Calculated properties

| Crystal | Case | Functional | Remark | Result |
|---|---|---|---|---|
| SiO2 on strained Si0.75Ge0.25(110) lattice-matched in plane to Si | O atom (bonded to 2 Si at 1.62 Å with an angle of 128°; 2.2 Å from the defect's centre; 5.3 Å into the amorphous SiO2 from the interface) at a Si dangling bond (backed by three O) with added Cl (charge 0; 4.6 Å into the amorphous SiO2 from the interface) in a stack | r2SCAN ΔSCF on HSE06 geometries | atoms' shifts narrowly missed their lab check; one small model of the interface | EB(O 1s, with defect) − EB(O 1s, same atom without defect) 0.19 eV |
| the reaction HCHO* → HCO* + H* on Ru(0001) precovered with 1.3 hfac per nm² | 1.59 nm² cell, hfac: hexafluoroacetylacetonate | RPBE//rev-vdW-DF2 | any barrier to entering the layer is left out | transition-state energy relative to the gas-phase reactant -0.46 eV |
| Pca2₁ HfO2 with Ca on 6.25% and Nb on 12.5% of the cation sites | stress-free, one quasi-random Hf26Nb4Ca2O64 cell | HSE06 | not checked against measurements | computed band gap (counting any defect levels) 4.71 eV |
| O vacancy near the SiO2/Si0.5Ge0.5(001) interface, with Si0.5Ge0.5 strained to Si | 0.9 Å into the Si0.5Ge0.5 from interface 1, total charge 0, reaction: Si-Si + H2O → Si-OH + H-Si | r2SCAN+rVV10 + transition-state theory with a kT/h prefactor | one path at one site in one model; the bonds that change differ from those named; not checked against measurements | log10(k_reverse [s⁻¹]) at 125 °C, incl. ZPE -6.6; log10(k_reverse [s⁻¹]) at 400 °C, incl. ZPE 1.6 |